Simulation summary

Crystal, Symmetry, System, Method, net spin within the atom's Voronoi cell [electrons]
3C-SiC, F-43m, "interstitial C, 3C polytype, charge +1, spin 1/2, about D2 symmetry, nucleus: Si with 4 C at 1.87 to 1.90 Å, 3.08 Å from the atom with the most spin, mean of 4 alike", hybrid DFT (HSE06), 0.001
Si, -, "substitutional Ir impurity (Ir_{Si}), charge 0, spin 1/2, about C3v symmetry, nucleus: Si with 1 Ir at 2.31 Å and 3 Si at 2.35 to 2.39 Å, 2.31 Å from the atom with the most spin, mean of 3 alike", PBEsol on HSE06 geometries, 0.040